DFT results

r²SCAN ΔSCF on r²SCAN+rVV10 geometries predicts that a surface Ru atom (bonded to H, 6 Al and 4 Ru, and to C of the adsorbate; level with the adsorbate-free surface's top heavy atom) beside reacted HfCp(NMe2)3 (split into C11H22HfN3 (on Al and Ru) and H (on Ru)) on bare RuAl(110) (coverage 1.00 per nm²) (remark: its lab check passed, but had no case like this; other products may be lower) has a Ru 3d5/2 chemical shift referenced to the substrate's own Ru 3d5/2 line of -0.02 eV, an initial-state Ru 3d5/2 chemical shift referenced to the substrate signal of 0.04 eV and a final-state (screening) contribution to the Ru 3d5/2 binding energy shift from the substrate line of -0.06 eV.